Simulation summary

| crystal | symmetry | case | functional | density of states within about 0.4 eV of the Fermi energy [states/eV per atom] | spin polarization near the Fermi level [%] | total spin moment per cell [μ_B] | largest atomic spin magnetic moment [μ_B] |
|---|---|---|---|---|---|---|---|
| cubic Rh7Ni | Fm-3m | Zn substitutional on Ni, 1 in 4 | HSEsol | 0.749 | -10.65 | 9.314 | 1.337 |